- CH2C(CH2)NCCH2* dissociation into CH2C(CH2)N* and CH2C* on the Al-terminated θ-CuAl2(001) surface: harmonic transition-state theory on optB88-vdW//rev-vdW-DF2 (remark: the same calculation in rev-vdW-DF2 missed its lab check on barriers; the surface itself rearranges) log10 of the forward rate constant in s⁻¹ at 200 °C 2.2, log10 of the forward rate constant in s⁻¹ at 300 °C 4.0, log10 of the forward rate constant in s⁻¹ at 400 °C 5.4, lg(k_rev/s⁻¹) at 300 °C, site-normalised, unit coverages -2.6
- the product complex of the gas-phase reaction Ti(N(CH3)2)4 + Si(NH2)4 → Ti(NHSi(NH2)3)(N(CH3)2)3 + HN(CH3)2, singlet; second reactant: a molecular model of an amino group; surface modeled: silicon nitride: ωB97X-D3(BJ) S − S(separated reactants) at 298 K and 1 bar -202.5 J/(mol K), sum of Hirshfeld atomic charges Σq over the fragment from reactant 1 0.10 e
- 4H-SiC (P63mc), Al on C's site, on the 2b site with 4 Si neighbours at a mean 1.88 Å: r²SCAN (remark: a lower state may be missing; the spin is unsure; this charge state isn't settled) Al local moment for q = +3 (PAW sphere) 0.07 μB, Al local moment for q = +1 (PAW sphere) 0.21 μB
- H/Si(001)-(2×1) surface subjected to +1.5% in-plane biaxial strain, neutral Sn atom on Si's site, 2.44 nm² cell: r2SCAN+rVV10 (remark: this method missed its lab check) segregation energy from the ninth atomic layer to the sixth atomic layer (negative if favourable) -0.01 eV
- dangling bond of Si3≡C• type near the Al2O3/4H-SiC(0001) interface, 1.0 Å into the 4H-SiC from interface 2, the C face, (000-1), of 4H-SiC against Al2O3: HSE (remark: one site in one model; this method failed its lab check) (0/-1) charge transition level above the VBM of 4H-SiC 1.39 eV, ε(0/-1) relative to the conduction band minimum of 4H-SiC, measured downward 1.74 eV, ε(0/-1) − E_VBM, a-Al2O3 3.86 eV, depth of the (0/-1) defect level below the conduction band edge of amorphous Al2O3 1.58 eV
- Mo(CH2CHCH2)Cp(CO)2 adsorbed on Mo(110) precovered with 4.6 NH per nm², 1.75 nm² cell: optB88-vdW//rev-vdW-DF2 (remark: the same calculation in rev-vdW-DF2 missed its lab check on clean surfaces; it may split as it lands) ΔΔE_ads vs. clean surface (positive = weaker binding) 0.39 eV
- beta-ZrF4 (100), reaction Zr(CO)* + 4 F* → Zr vacancy + ZrF4(CO)(g) at a top Zr atom (originally bonded to 6 F), 1.54 nm² cell: RPBE//r2SCAN+rVV10 (remark: not checked against measurements) energy change on desorption of the etch product 0.40 eV
- tetragonal SrTiO3 (I4/mcm), vacancy of Ti next to interstitial H, charge -3, atom: Ti with 6 O at 1.78 to 2.06 Å, 3.9 Å from the defect: r²SCAN QTAIM atomic charge of Ti in the ground state 2.24 e, Δq_Bader(Ti) relative to the pristine bulk -0.05 e